Computed values

| Formula | Symmetry | Theory | Lattice constant a [Å] | Lattice constant c [Å] | Density [g/cm³] | Mean distance to the nearest neighbour [Å] | Shortest distance from P to its first shell of neighbours [Å] | Longest distance from P to its first shell of neighbours [Å] |
|---|---|---|---|---|---|---|---|---|
| InPO3 | R3m | rev-vdW-DF2 | 5.511 | 6.799 | 5.399 | 1.685 | 1.543 | 1.543 |